Calculated properties

The reaction Ge2H6(g) → GeH3* + GeH3* (dissociative adsorption) at two neighbouring top atoms (bare Si and bare Si) on H-terminated Si(111) except at the reaction site (surface supercell of 1.15 nm²) was studied in RPBE//r2SCAN+rVV10 (remark: not checked against measurements), where its adsorption energy of the reactant before it reacts (negative values mean binding) equals 0.00 eV and its ΔE_rxn from the separated reactants to the product equals -2.03 eV.
The reaction O-H* + Si2Cl6 → O-Si(SiCl3)Cl2* + HCl (first ligand exchange; SiCl3 = trichlorosilyl) on α-cristobalite SiO2(101) surface with a single-silanol density of 4.9 nm⁻² (surface supercell of 1.63 nm²) was studied in r2SCAN+rVV10 (remark: not checked against measurements), where its adsorption energy of the reactant before it reacts (negative values mean binding) equals -0.60 eV, its ΔE_rxn from the separated reactants to the separated products equals -0.57 eV, its E_rxn with the gaseous product still adsorbed, relative to the separated reactants equals -0.75 eV and its desorption energy E_des (gaseous product) equals 0.18 eV.